Calculated properties

| formula | space group | system | lab value | theory | remark | result |
|---|---|---|---|---|---|---|
| PdAuNiSn₂ | P3m1, #156 | (11-20)-oriented surface, 8.7 Å thick layer | - | HISS | - | calculated Eg 0.00 eV |
| VMoFe₂ | P4/mmm, #123 | - | - | r2SCAN-L | - | mean density of states in a window of roughly ±0.2 eV centred on EF 0.540 states/eV per atom; average electron speed at the Fermi level 3.600 10⁵ m/s |
| SiO₂ | C2/c, #15 | Ir atom occupying a Si lattice site (site 2 of 2), 1 out of 18 | undoped SiO2 (amorphous, fused silica): band gap 9.0 eV (298 K) | MS1 | doubtful | calculated widest band gap in the vicinity of the Fermi level 2.142 eV |
| SrAgBi | P6₃mc, #186 | (11-20)-oriented surface, 9.8 Å thick layer | - | PBEsol | - | E_surf 0.69 J m⁻² |
| Sc₃Ti₅N₈ | R-3m, #166 | O atom occupying a N lattice site (next to 3 Sc and 3 Ti), doped with 12.5% oxygen | - | r2SCAN | - | cell length a 6.108 angstrom; c-axis length 14.99 angstrom; mean dopant-site bond length (CN = 6) 2.203 angstrom; volumetric strain based on volume per atom 0.065 % |
| SrNiSi | P4/nmm, #129 | neutral interstitial Ni, 24 atoms per supercell, pure elements as reference | - | PET-OMat-S (machine-learned potential) | - | formation enthalpy 0.52 eV |
| MoInO4 | P21/c | - | - | r2SCAN | - | total magnetic moment per atom 0.17 Bohr magnetons per atom |
| Au3Ga2Al | Pmmn | - | - | PBEsol | - | lowest zone-center optical phonon frequency (negative if imaginary) 41.55 cm^-1 |
| Y₈GaTe₄S₃ | R-3m, #166 | Se atom occupying a Te lattice site (site 1 of 2), 1 out of 8 | - | PET-MAD-S 1.6 (machine-learned potential) | - | substitution energy E_sub -0.81 eV |
| Cu2ZnSnSSe3 | P1 | Br substituting for S, 1 in 4 | - | HSE06 | - | calculated electronic gap between occupied and empty levels 0.000 eV |
| Y4As3Sb | Cmmm | neutral Y vacancy (next to 4 As and 2 Sb), 32-atom cell | - | optB88-vdW | - | mean density of states in a window of roughly ±0.4 eV centred on EF 0.296 states/eV per atom |
| Y3Sb2Te | P-3m1 | (10-10) surface, 11.2 Å film | - | PBEsol | - | mean density of states in a window of roughly ±0.2 eV centred on EF 0.713 states/eV per atom |
| PdAu₂Sn₂Sb₂ | C2/m, #12 | (110)-oriented surface, 3.9 Å thick layer | - | r2SCAN | - | mean density of states in a window of roughly ±0.2 eV centred on EF 0.240 states/eV per atom |
| alpha-TiCu₄ | - | (100)-oriented surface, 8.7 Å thick layer | - | PBEsol | - | E_surf 2.37 J m⁻² |
| HPbOI | C2/m | sheet, 2 layers | - | HSE06 | - | EA 3.28 eV |
| ZrHf₂Se | Cmcm, #63 | - | - | PBEsol | - | K0 130 GPa |
| InGaPAs | Pmm2 | (010) surface, 14.2 Å film | - | HISS | - | valence band maximum below the vacuum level 5.51 eV |
| orthorhombic CsMnO₄ | Pnma, #62 | - | - | HSE06 | - | calculated Eg (direct) 3.732 eV |
| Co₄CuSe₈ | F-43m, #216 | (001)-oriented surface, 9.8 Å thick layer | - | r2SCAN | - | E_surf 0.45 J m⁻² |
| ordered Mg₀.₅Zn₀.₅S₀.₅Se₀.₅ | Cm, #8 | Cu atom occupying a Zn lattice site (site 1 of 3), 1 out of 9 | - | r2SCAN+rVV10 | - | substitution energy E_sub 1.91 eV |
| Y₂PdAuAl₄ | Amm2, #38 | (010)-oriented surface, 10.9 Å thick layer | - | WC | - | mean density of states in a window of roughly ±0.2 eV centred on EF 0.435 states/eV per atom |
| Ag₇Cu | Cmmm, #65 | (100)-oriented surface, 15.5 Å thick layer | - | optPBE-vdW | - | work function Φ 4.47 eV |
| In₂ZrCl₆ | C2/m, #12 | - | - | PBEsol | - | enthalpy of formation -1.42 eV per atom |
| HfSn2SiO8 | I-4m2 | - | - | RS-DDH | - | calculated widest band gap in the vicinity of the Fermi level 4.914 eV; calculated electronic gap between occupied and empty levels 4.914 eV |